- amorphous InGaZnO<sub>4</sub> quenched at 3 K/ps, O atom (bonded to 1 In, 2 Ga and 1 Zn; to 1 In, 1 Ga and 1 Zn without the defect; 3.55 Å from the defect) at an O vacancy (charge 0; the missing O was bonded to 1 In, 1 Ga and 2 Zn; nearest metals Zn at 1.4 Å, Zn at 1.7 Å, In at 2.3 Å, Ga at 2.7 Å and Ga at 3.1 Å): HSE06 on r²SCAN geometries (remark: such values missed their lab check; a learned potential made the glass; includes a lasting rearrangement of the glass) ¹⁷O quadrupolar coupling constant C_Q -2.60 MHz